intermetallic Ti2Pd, (101) film, thickness of about 12 Å, with substitution of the outermost Ti by Bi / GGA-PBEsol / mean NN distance: 2.705 Å / geometric thickness (center to center of the outermost atoms): 11.36 Å / nearest-neighbour separation between a substitutional atom and the host film: 2.940 Å
ordered AlP0.2Sb0.4As0.4 [Cm] / GGA-PBEsol / heat of formation: -0.30 eV per atom
SiS [Cmc2_1] / r2SCAN+D3(BJ) / V/N: 22.1 A^3/atom
In3P2O8 [I-43d], sulfur-on-phosphorus substitution (S_{P}), 1 of 8 replaced / r2SCAN+D3(BJ)-ATM / ΔE_sub: 6.03 eV
WSnS2Te2 [P1], Se substituting for S (site 1 of 4), 1 in 8 / HSE06+D3(BJ) / ΔE_sub: 0.43 eV
Sc4AgAuHgAl [C2/m] / r2SCAN+D3(BJ) (remark: doubtful: it includes the strain energy of another functional's geometry) / heat of formation: -0.55 eV per atom
strontium tungsten oxide SrWO4 [C2/c] / CAM-B3LYP / calculated widest gap in the density of states around E_F: 9.263 eV / calculated energy separation between the highest filled and lowest empty states: 9.263 eV
Cd4S3Te [Cm] / GGA-PBEsol / bulk modulus K: 54 GPa